Simulation summary

crystal, space group, case, theory, remark, result
regular Si atom (as a self-trapping site) near the interface of Si4O5N2 on Si(001), -, "z = 0.6 Å into a-Si4O5N2 (z = 0 at interface 1), bonding neighbors: 1 N, 3 O", hybrid DFT (HSE06), one site in one model; shallow levels aren't counted, equilibrium charge state for any Fermi level position in the Si gap 0.00 e
solid Pd(C10H5F7NO)2 (C10H5F7NO has SMILES [O-]C(=Cc1ccccn1)C(F)(F)C(F)(F)C(F)(F)F), -, "molecular crystal, SG P21/c, 2 f.u./primitive cell", rev-vdW-DF2, -, density 2.120 g cm⁻³; unique-axis cell parameter 5.793 Å
Ag4 cluster adsorbed on monolayer MoS2, -, "best structure from the search, no reaction with the substrate", rev-vdW-DF2, the same calculation in r2SCAN+rVV10 missed its lab check, "average adatom–adatom binding energy per atom of the cluster, isolated-adatom reference (positive = attractive) 0.82 eV; E_(N−1) + E_1 − E_N (adsorbed clusters and isolated adatom) 1.21 eV; energy per metal atom referenced to the bulk phase of the metal 1.24 eV; binding energy per atom relative to free atoms (positive = bound) 1.53 eV; reaction energy for dissociation into adsorbed fragments of 2 and 2 atoms 1.18 eV"
"H/Si(110) surface, H-covered everywhere but the reaction site", -, "reaction Si2H6(g) → Si2H5* + H* (dissociative adsorption; Si2H5 goes to the Ge atom and H to the Si atom) at two bonded surface atoms (bare Si and bare Ge), 1.25 nm² surface cell", rev-vdW-DF2//r²SCAN+rVV10, not checked against measurements, "E_ads before reaction (negative = bound) -0.43 eV; reaction energy ΔE, separated reactants → product -1.85 eV"
Mo65Al35 (amorphous), -, "melt-quenched, static structure", LDA + Kubo-Greenwood on PBEsol geometries, the same calculation in r2SCAN missed its lab check on glasses; a learned potential made the glass, ρ_res 152 μΩ cm
oxidation of the Ge–Si bond in the SiGe cluster model Ge(SiH3)(OH)2-SiH3 by HO2⁻ in water, -, "1 M etchant, +2 explicit H2O, multi-step oxidation", LC-ωPBE-D3(BJ)/SMD//B3LYP-D4, this method missed its lab check, "Gibbs energy of the third intermediate relative to the separated reactants (with the bond broken and nothing in its place, 25 °C) 17.2 kJ/mol; Gibbs energy of the fourth transition state relative to the separated reactants (Ge-O forms and O-O breaks, 25 °C) 62.9 kJ/mol; Gibbs energy ΔG of the post-reactive complex relative to the reactants at infinite separation (25 °C) -448.2 kJ/mol"
adsorbate-free Ru(0001) against non-crystalline Si3N4 with 4.3 NH2 and 4.3 NH per square nanometre, -, "initial uptake of bis(ethylcyclopentadienyl)ruthenium after the inhibitor acetylacetone (enol) (100 Pa; a layer with a one-molecule gap in each cell wherever it stays), precursor supplied at 10 Pa", transition-state theory on r²SCAN+rVV10 (no better than guessing on published processes), "this method missed its lab check on sticking probabilities; first steps on ideal surfaces, not a film's selectivity; one patch of a glass that a learned potential made; the slab has a lower form; this approach missed its lab check on selectivity; uptake on Ru(0001) may be too high; uptake on Si3N4 is rough", log10 of the ratio of the uptake rate on Ru(0001) to that on Si3N4 at 150 °C 24.2; log10 of the ratio of the uptake rate on Ru(0001) to that on Si3N4 at 250 °C 20.5; log10 of the ratio of the uptake rate on Ru(0001) to that on Si3N4 at 350 °C 17.7
C, Fd-3m, "F on C's site, net spin 1 μB at charge +2 and 0 μB at charge +1", HISS, may be a broken-symmetry spin state; this method missed its lab check, (+2/+1) CTL above the VBM 0.27 eV; (+2/+1) CTL below the CBM 5.75 eV
ion-pair production in the gas phase (e + SiF2(NH2)2 → SiF(NH2)2⁺ + F⁻ + e), -, -, PBE0-D3(BJ)//ωB97X-D3(BJ), not checked against measurements, thermochemical threshold at 0 K 9.99 eV
I⁻ + CF2ICF2 dissociation channel of the weakly bound gas-phase adduct CF2ICF2I⁻, -, "parent molecule: tetrafluoro-1,2-diiodoethane", ωB97M-V//ωB97X-D3(BJ), not checked against measurements, fragmentation energy at 0 K 1.19 eV
transition state of the gas-phase reaction Hf(CH3)2Cp2 + cyclo[OSiH2OSiH2OSiH2] → Hf(OSiH2OSiH2OSiH2CH3)(CH3)Cp2, -, singlet path; second reactant: a molecular model of a siloxane ring of three Si; surface modeled: silica, ωB97X-D3(BJ), -, unsigned imaginary frequency ν_i 101 1/cm; sum of Hirshfeld atomic charges Σq over the fragment from reactant 1 0.14 e
*SiHBr3 → *SiHBr2 + *Br over Mo(110), -, -, harmonic transition-state theory on RPBE//rev-vdW-DF2, it probably has a faster way to split, "log10(k_rev/s⁻¹) at 300 °C, per site at unit coverages -9.9; log10 of the reactive sticking probability at 300 °C -7.2"
gaseous ZrCpH2⁺, -, "singlet, cation of: (cyclopentadienyl)dihydridozirconium", ωB97X-D3(BJ), -, shortest center-to-ligand Zr-C distance 2.393 Å; maximum Zr–C distance (central atom to ligand) 2.431 Å; centre-to-ligand Zr–H distance 1.806 Å; Cp(centroid)–Zr–H angle 100 °; H–Zr–H interatomic angle 113 °
amorphous In-Ga-Zn oxide (In:Ga:Zn = 3:1:2), -, "In atom (bonded to 5 O at 2.04 to 2.33 Å), defect-free, quenched sample 2", r²SCAN with semicore states, "such values missed their lab check, which had only other elements; a learned potential made the glass; the sign means little, as η is near 1", ¹¹⁵In C_Q -121 MHz
corundum-type gallium sesquioxide, -, "point defect N_O, defects of charge -1 at 1×10²⁰ cm⁻³, 300 K, single-mode relaxation time approximation, no scattering by free electrons or holes", PBEsol (partly with r²SCAN force constants) + T-matrix and Boltzmann transport, the same calculation in r2SCAN missed its lab check on dopants that give free carriers; the defect's scattering is probably a little low, upper cutoff frequency for 50% of the cumulative phonon thermal conductivity 2.5 THz; Λ_ph at 50% cumulative κ_ph 65 nm
subsurface H_i in PtSi(011) (Si termination), -, "axes b < a < c, 1.3 H atoms/nm², most stable site 2.37 to 4.73 Å deep", rev-vdW-DF2, -, height of H relative to the top atomic plane of the clean surface -5.51 Å; d_min(H–Pt) 1.73 Å; d_min(H–Si) 2.08 Å; atoms-in-molecules (AIM) charge of hydrogen -0.09 e